CoCuAl2 (Fm-3m) / r2SCAN / density of states N(E) averaged over approximately E_F ± 0.2 eV 0.509 states/eV per atom / average Fermi velocity 5.541 10⁵ m/s
SrSi (Cmcm), on the lattice of BaSi / PBEsol / density of states N(E) averaged over approximately E_F ± 0.2 eV 0.410 states/eV per atom / Drude ħω_p (rms average over x, y and z) 2.598 eV / direction-averaged ρλ 34.04 10⁻¹⁶ Ω m²
NbRuAl2 (I-4m2) / PBEsol / density of states N(E) averaged over approximately E_F ± 0.2 eV 0.538 states/eV per atom / average Fermi velocity 3.694 10⁵ m/s
PtZn (P4/mmm), with the lattice vectors of NiZn / PBE / density of states N(E) averaged over approximately E_F ± 0.2 eV 0.185 states/eV per atom / average Fermi velocity 12.57 10⁵ m/s / Drude ħω_p (rms average over x, y and z) 8.205 eV / ω_p (basal plane) 7.263 eV / intraband plasma energy for polarisation parallel to the c axis 9.820 eV / direction-averaged ρλ 9.569 10⁻¹⁶ Ω m²